## Zr2RuZn (P4/mmm)
r2SCAN+D3(BJ)-ATM results
remark: doubtful
average Fermi velocity: 3.804 10⁵ m/s

## Ba2LaRuS2O4 (I4/mmm)
HISS results
remark: not the ground state
largest local spin magnetic moment μ_spin: 1.909 μ_B

## HfZr2CN2(110) (I4/mmm), 11.4 Å thick
HSE06 results
density of states N(E) averaged over approximately E_F ± 0.2 eV: 0.210 states/eV per atom

## MgSO4(100) (I-4), 5.2 Å thick
PBEsol results
IP: 8.20 eV

## Al2PAs, (110) slab, ~8 Å thick
WC results
EA: 4.40 eV

## In3GaP2Sb2 (Pm), cadmium at the indium position (site 1 of 3), 1 in every 12 substituted
optB88-vdW results
density of states N(E) averaged over approximately E_F ± 0.4 eV: 0.145 states/eV per atom

## WMo9(101) (P4/mmm), 9.2 Å thick
r2SCAN+SOC results
remark: doubtful: it includes the strain energy of another functional's geometry
γ_surf: 3.47 J/m²

## ZrAgAl (I4mm)
EAM (force field) results
elastic stiffness c44: 37.17 GPa
ν_H: 0.405
polycrystalline P-wave velocity: 4.005 km/s
speed of sound (shear waves, polycrystal): 1.599 km/s
Debye temperature derived from elastic moduli: 201.2 K